According to r²SCAN, Sr2AuZn intermetallic in Amm2, #38 has an electron-phonon mass enhancement parameter λ of 0.333 and an electron mean free path at 300 K of 8.615 nm. According to GGA-PBEsol, TaWN2 (tantalum tungsten nitride) in Cmc21, #36 has an electron-phonon mass enhancement parameter λ of 0.800 and an electron mean free path at 300 K of 3.862 nm. At the r²SCAN level, Pd2InAl in Fm-3m shows an electron-phonon mass enhancement parameter λ of 0.554 and an electron mean free path at 300 K of 11.44 nm. According to GGA-PBEsol, ScPdZn intermetallic in Cmcm, #63 has an electron-phonon mass enhancement parameter λ of 0.337 and an electron mean free path at 300 K of 7.955 nm. At the GGA-PBEsol level, Nb3Sb (niobium antimonide) in Pm-3n, #223 shows an electron-phonon mass enhancement parameter λ of 0.294 and an electron mean free path at 300 K of 6.054 nm. Experimentally, Nb3Sb (Pm-3n) has an electron–phonon coupling constant of 0.3 (A-15, average over Fermi surface, heat capacity). At the r²SCAN level, Mg2Rh6C (magnesium rhodium carbide) in Fm-3m, #225 shows an electron-phonon mass enhancement parameter λ of 0.338 and an electron mean free path at 300 K of 6.860 nm. At the r²SCAN level, CaZn2GaAl intermetallic in Imm2, #44 shows an electron-phonon mass enhancement parameter λ of 0.399 and an electron mean free path at 300 K of 10.58 nm. According to r²SCAN, MgCuPtAl intermetallic in F-43m, #216 has an electron-phonon mass enhancement parameter λ of 0.365 and an electron mean free path at 300 K of 15.91 nm. At the r²SCAN level, SrPt4Ag intermetallic in F-43m, #216 (constrained to the CaPt4Ag lattice) shows an electron-phonon mass enhancement parameter λ of 0.354 and an electron mean free path at 300 K of 7.287 nm. At the GGA-PBEsol level, VRu3 in Pm-3m shows an electron-phonon mass enhancement parameter λ of 0.915 and an electron mean free path at 300 K of 3.869 nm. At the GGA-PBEsol level, K in Im-3m shows an electron-phonon mass enhancement parameter λ of 0.133 and an electron mean free path at 300 K of 36.80 nm. Experiment gives it an electron–phonon coupling constant of 0.11 (point-contact (transport-like) lambda, free-electron model, point-contact spectroscopy). According to GGA-PBEsol, La3ScS4 in Cmmm (on the lattice of La3YS4) has an electron-phonon mass enhancement parameter λ of 0.532 and an electron mean free path at 300 K of 5.023 nm. At the r²SCAN level, In3Li intermetallic in Pm-3m, #221 (constrained to the In3Ga lattice) (remark: doubtful: two programs disagree under PBEsol) shows an electron-phonon mass enhancement parameter λ of 0.855. According to r²SCAN, Y2InGa intermetallic in Amm2, #38 has an electron-phonon mass enhancement parameter λ of 0.408 and an electron mean free path at 300 K of 3.943 nm. At the GGA-PBEsol level, LiO2 (lithium superoxide) in Immm, #71 shows an electron-phonon mass enhancement parameter λ of 0.609 and an electron mean free path at 300 K of 3.174 nm. According to r²SCAN, WRu2Ag in Cmcm (on the lattice of WRu2Ir) has an electron-phonon mass enhancement parameter λ of 0.590 and an electron mean free path at 300 K of 2.671 nm.